r2SCAN on r2SCAN+rVV10 geometries predicts that a surface O atom (bonded to 3 Ti; accepting an H bond from N; 0.1 Å below the adsorbate-free surface's top heavy atom; one of 3 alike) beside reacted Hf(NEtMe)4 (turned into C12H35HfN4 (with H3 from the slab, on O)) on TiN(111) with a complete O monolayer at the would-be N positions and 1/3 ML of H bound to O (θ = 0.62 nm⁻²) (remark: an idealized termination; other products may be lower) has a Bader charge of O (ground state) of -1.27 e and a range of the initial-state O 1s shifts over the like atoms (highest less lowest) of 0.09 eV. PW6B95-D3(BJ)//ωB97X-D3(BJ) gives the gas-phase ligand-exchange reaction Ta(CH₃O)₅ + Al(CH₃)₃ → Ta(CH₃O)₄(CH₃) + Al(CH₃O)(CH₃)₂ (remark: not checked against measurements) a reaction enthalpy at 298 K of -1.8 kJ/mol. r2SCAN gives a Zn atom (bonded to 4 O; 2.99 Å from the defect) at an O vacancy holding two H (charge +2; as one H on metal and a hydroxyl; the missing O was bonded to 3 In and 1 Zn; nearest metals In at 2.0 Å, Zn at 2.3 Å, In at 2.4 Å, In at 2.8 Å and Zn at 2.8 Å) in amorphous In-Ga-Zn oxide (In:Ga:Zn = 2:1:3) (remark: not checked against measurements; a learned potential made the glass; without the cell's charged background, about 0.2 eV higher per unit of positive charge; with the core hole its sign may differ) an initial-state Zn 1s binding-energy shift (relative to its element's mean in the defect-free film) of 0.14 eV and an initial-state Zn 1s binding-energy shift (relative to the same atom without the defect) of 0.19 eV. r2SCAN gives C_O-V_O in monoclinic HfO₂ (O sites: CN = 4 to Hf, d_avg = 2.20 Å, and CN = 4 to Hf, d_avg = 2.20 Å, M = 1 μB (q = -1), 0 μB (q = -2), metastable at q = -1) (remark: the host also self-traps holes; such barriers missed their lab check, and real ones can be far lower) a classical capture barrier from the configuration-coordinate curves (hole capture at charge -2) of 2.49 eV and a Marcus capture barrier (hole capture at charge -2) of 2.36 eV. PBEsol ΔSCF on HSE06 geometries gives a Zr atom (bonded to 6 O at 2.03 to 2.49 Å and 1 N at 2.06 Å; bonded to the added N; 1.4 Å into the orthorhombic Hf0.5Zr0.5O2 from the interface) at an O vacancy with added N (charge -1; 0.3 Å into the orthorhombic Hf0.5Zr0.5O2 from the interface) in a stack of orthorhombic-phase (100) Hf₀.₅Zr₀.₅O₂ on top of a-SiO₂ (remark: atoms' shifts narrowly missed their lab check; one small model of the interface; the alloy is an ordered stand-in) a core-level Zr 3d binding-energy shift (relative to the same atom without the defect) of -0.79 eV, an initial-state part of the Zr 3d shift (relative to the same atom without the defect) of -0.73 eV and a final-state (screening) part of the Zr 3d shift (relative to the same atom without the defect) of -0.06 eV. r2SCAN predicts that Hf at the Mo(110)/α-quartz SiO₂(0001) coincidence interface with O-terminated SiO₂ (one solute atom per 1.19 nm², with SiO₂ strained -0.9% and -4.3% to fit a 17:6 surface-cell match at 4.7° rotation) (remark: this method missed its lab check; an idealized interface, with no sites tried inside the SiO2; the partner has distorted; the conductor would break within itself first; the fracture surfaces are metastable; the bare oxygen-rich face may have a lower form) has a Rice-Wang change in the work of separation per solute atom (negative if embrittling) (solute on the Mo fracture surface) of 0.86 eV and a change in the work of separation per area (solute on the Mo fracture surface) of 0.12 J/m². PBEsol predicts that the band of the C-Si stretch of SiH3 bonded to C (mixed with the skeletal bend at C bonded to four Si; one mode per cell) at the reacting site after the step SiH4(g) → SiH3* + H* (at the two atoms of one dimer (bare Si and bare C)) on clean (2 × 1) Si(001) surface (simulation cell of 2.4 nm²) (remark: not checked against measurements; another conformer than in r2SCAN+rVV10; the product may have lower forms; rough, from few k-points) has an infrared intensity (per cell, summed over both in-plane directions) of 170 km/mol. transition-state theory on r2SCAN+rVV10 predicts that the reaction Si-N + H2 → Si-H + H-N of one molecule with one Si-N bond in amorphous Si4O5N2 (at one 1.8 Å bond picked for a low transition state, with the attacked Si bonded to 3 N and 1 O, and the leaving N to 3 Si at angles of 88° and 129° to the bond) (remark: not checked against measurements; a learned potential made the glass; no tunnelling or back reaction) has a log10 of the prefactor in s⁻¹ (including the zero-point term, 900 °C) of 9.6. r2SCAN on HSE06 geometries predicts that Al on Zr's site next to W on Hf's site in HfZrO4 (Pc) (polar orthorhombic phase, Hf and Zr in alternate (001) planes, charge -3, spin 1, about C1 symmetry, nucleus: Zr with 7 O at 2.04 to 2.29 Å, 3.44 Å from the atom with the most spin) (remark: not checked against measurements) has a quadrupole coupling eQVzz/h of ⁹¹Zr of 17.8 MHz. harmonic transition-state theory on RPBE//rev-vdW-DF2 predicts that Ru(acac)3* → Ru(acac)2* + acac* on O-precovered Ru(101̄5) (5.9 O/nm²) (1.69 nm² cell, acac: acetylacetonate) (remark: the layer rearranges into a higher form than its reference, and a lower one may exist; the search may have missed a lower arrangement of the layer; may be too fast, as any rise to the separated fragments isn't counted; the reactant is unbound in this method, so this means little) has a log10 of the forward rate constant in s⁻¹ (200 °C) of 8.1, a log10 of the forward rate constant in s⁻¹ (300 °C) of 9.0 and a log10 of the forward rate constant in s⁻¹ (400 °C) of 9.7. LAK on r2SCAN geometries gives an O atom (bonded to 1 In and 2 Ga; 3.12 Å from the defect) at an O vacancy with one H 2.4 Å away (charge -1; as H on metal; the missing O was bonded to 1 In and 2 Ga; the metals nearest to the vacant site are Ga at 1.3 Å, In at 1.9 Å, Ga at 2.2 Å, Ga at 3.6 Å and In at 3.6 Å) in amorphous In-Ga oxide (In:Ga = 1:1) (remark: such values missed their lab check; a learned potential made the glass; metals trap two of the electrons, and in HSE06 such forms are almost never as stable as charge +1) a quadrupole coupling C_Q of ¹⁷O of 4.85 MHz. r2SCAN ΔSCF on r2SCAN+rVV10 geometries predicts that a surface O atom (bonded to H and 2 La, and to Ti of the adsorbate; 0.1 Å above the adsorbate-free surface's top heavy atom) beside the adsorbed product of the step O-H* + Ti(NMe2)4 → O-Ti(NMe2)3* + HNMe2 on hydroxylated hexagonal La₂O₃(0001) (10.0 OH/nm²) (θ = 0.83 nm⁻²) (remark: its lab check passed, but had no case like this; one of several forms of this termination; the surface is metastable, as it has a lower form; the product may have lower forms; a little less sure, as it converged slowly) has a core-level O 1s binding energy (from the vacuum level of the adsorbate-free surface, calibrated to one measured line) of 534.56 eV.